Calculated properties

DFT-r2SCAN predicts that the tetragonal AgPd<sub>2</sub>Mn (114) surface (I4/mmm) has a surface energy of 1.51 J/m².
DFT-r2SCAN gives the hexagonal Ti<sub>5</sub>Si<sub>3</sub>N (10-11) surface (P6<sub>3</sub>/mcm) a surface energy of 2.24 J/m².
r²SCAN+rVV10 predicts that the (011) surface of α-SnS (Pnma) has a surface energy of 0.41 J/m².
DFT-r2SCAN gives the (10-12) surface of hexagonal SrGa<sub>2</sub>O<sub>4</sub> (strontium gallate) (P6<sub>3</sub>) (remark: may be polar) a surface energy of 1.29 J/m².
DFT-r2SCAN predicts that the (10-14) surface of Ba2AsCl (R-3m) has a surface energy of 0.34 J/m².
r²SCAN+rVV10 predicts that the monoclinic Y<sub>6</sub>CN<sub>2</sub> (10-1) surface (C2/m) has a surface energy of 1.24 J/m².
DFT-PBEsol predicts that the cubic AuHf (221) surface (Pm-3m) has a surface energy of 1.73 J/m².
DFT-r2SCAN gives the cubic Rh<sub>6</sub>Tb<sub>2</sub>Si (111) surface (Fm-3m) a surface energy of 2.00 J/m².
DFT-r2SCAN gives the orthorhombic MoNb<sub>2</sub>Hf (101) surface (Immm) a surface energy of 2.43 J/m².
DFT-r2SCAN predicts that the (123) surface of Ti6TaRh5 (Immm) has a surface energy of 2.05 J/m².
DFT-r2SCAN predicts that the (11-20) surface of Fe2Ga3 (P-3m1) has a surface energy of 1.35 J/m².
r²SCAN+rVV10 predicts that the monoclinic In<sub>3</sub>SbS<sub>6</sub> (100) surface (P2<sub>1</sub>/m) has a surface energy of 0.33 J/m².
r²SCAN+U predicts that the monoclinic MoGaO<sub>3</sub> (22-1) surface (C2/c) has a surface energy of 1.27 J/m².
DFT-r2SCAN predicts that the monoclinic MnCa<sub>5</sub>O<sub>6</sub> (10-1) surface (C2/m) has a surface energy of 0.76 J/m².
r²SCAN+rVV10 gives the orthorhombic In<sub>2</sub>MgSr (103) surface (Pnma) a surface energy of 0.84 J/m².
DFT-r2SCAN predicts that the tetragonal Cu<sub>4</sub>La<sub>3</sub>As<sub>4</sub>O<sub>2</sub> (107) surface (I4/mmm) has a surface energy of 0.70 J/m².